First-principles data

Compound; Symmetry; System; Method; Remark; Result
slab model of the orthorhombic Pca21 ZrO2 (001) surface (free-standing, 6 cation layers); -; polar axis c, with 2 × (OH⁻ added on the positive face and H⁺ added on the negative face) per 27 Å² cell, faces named by its polarization as cut; one-shot HSE06 on r2SCAN+rVV10 orbitals and geometries; "not checked against measurements; the film left that phase as it relaxed, and what it became depends on the search; sensitive to the arrangement of H; the k-mesh can miss a band edge"; "ionization energy at the positive polar face 7.92 eV; IP on the negative side of the polarization 7.92 eV; electron affinity of the positive polar surface 2.46 eV; electron affinity (negative polarization face) 2.46 eV; calculated Eg (counting any surface states) 5.5 eV"
cubic gallium(III) antimonide; F-43m, #216; interstitial-type Frank partial dislocation, (111) stacking fault bounded by 1/3⟨111⟩ partials running along ⟨110⟩, minimum-energy core found, arrayed dipoles with a core-to-core spacing of 22 Å; dielectric-dependent r2SCAN hybrid on r2SCAN geometries; "not checked against measurements; the cell has little or no gap, so it may not be converged; an electronic state is unsure"; total energy per unit length of dislocation line, E_core + Eel + ESF, Ga/Sb core average 0.869 eV/Å
In-Ga-Zn oxide (amorphous, 1:1:4 metal atomic ratio); -; "Zn atom (bonded to 3 O; 3.74 Å from the defect) at an O vacancy (charge 0; the missing O was bonded to 1 In, 1 Ga and 1 Zn; nearest metals In at 1.1 Å, Zn at 1.8 Å, Ga at 2.9 Å, Zn at 3.1 Å and Zn at 3.3 Å)"; DFT-r2SCAN; "not checked against measurements; a learned potential made the glass; with the core hole its sign may differ"; "Zn 1s BE shift (initial state only) vs. mean Zn BE of the defect-free film 0.88 eV; initial-state ΔBE(Zn 1s) vs. the same atom without the defect 0.03 eV"
Ge3≡Ge• center near the Ge(001)/nitrided GeO2 interface; -; d_int = 0.9 Å (in Ge, from interface #1); DFT-HSE06; "one site in one model; this method failed its lab check on Si and SiC"; thermodynamic transition level ε(0/-1) relative to the Ge valence band maximum 0.01 eV